[PBEsol on HSE06 geometries] wurtzite gallium nitride, indium replacing gallium neighboring iron replacing gallium (In_Ga–Fe_Ga), charge +1, spin 2, about Cs symmetry, nucleus: Ga with 4 N at 1.93 to 1.96 Å, 3.22 Å from the atom with the most spin, mean of 2 alike (remark: the isotropic part lacks core polarization): A_iso(⁶⁹Ga) = 12.6 MHz, anisotropic part (A∥ − a_iso)/2 of the ⁶⁹Ga hyperfine interaction = 1.80 MHz